DFT results

SevenNet-0 (machine-learned potential) gives TaMo2 (Cmcm) a lowest optical phonon frequency at Γ (imaginary shown as negative) of 66.46 1/cm.
DFT-r2SCAN predicts that MgGaAlO4 (magnesium gallium aluminum oxide) (Imma) has a lowest optical phonon frequency at Γ (imaginary shown as negative) of 159.7 1/cm.
SevenNet-0 (machine-learned potential) gives ZnNi4AlP (zinc nickel aluminum phosphide) (P4/mmm) a lowest optical phonon frequency at Γ (imaginary shown as negative) of 82.57 1/cm.
DFT-r2SCAN gives TiW2C2 (Immm) (on the lattice of TiNb2C2) a lowest optical phonon frequency at Γ (imaginary shown as negative) of 130.8 1/cm.
DFT-PBEsol gives Ta3Pd2 intermetallic (I4/mmm) (biaxial ε∥ = -1%, (001) plane) a lowest optical phonon frequency at Γ (imaginary shown as negative) of 103.8 1/cm.
PET-MAD-S 1.6 (machine-learned potential) gives Sc2GeTe (R3m) a lowest optical phonon frequency at Γ (imaginary shown as negative) of 112.0 1/cm.
PET-OMat-S (machine-learned potential) gives PdPt intermetallic (R-3m) a lowest optical phonon frequency at Γ (imaginary shown as negative) of 49.34 1/cm.
MACE-MPA-0 (machine-learned potential) predicts that La2ZnPtO6 (lanthanum zinc platinum oxide) (R-3) has a lowest optical phonon frequency at Γ (imaginary shown as negative) of 24.34 1/cm.
DFT-PBEsol predicts that KNS3 (R3m) has a lowest optical phonon frequency at Γ (imaginary shown as negative) of -42.04 1/cm.
DFT-r2SCAN gives Lu2Al2GaN5 (lutetium aluminum gallium nitride) (R-3m) (uniaxially strained by -3.6% along [1-100], zero transverse strain) a lowest optical phonon frequency at Γ (imaginary shown as negative) of 62.88 1/cm, an average high-frequency dielectric constant of 7.090 and a zero-frequency electronic refractive index (directional average) of 2.663.
DFT-PBEsol predicts that CdPb4Te5 (cadmium lead telluride) (I4/mmm) has a lowest optical phonon frequency at Γ (imaginary shown as negative) of -39.18 1/cm.
DFT-HSE06 predicts that VSnO2 (vanadium tin oxide) (R-3m) has a lowest optical phonon frequency at Γ (imaginary shown as negative) of 59.30 1/cm.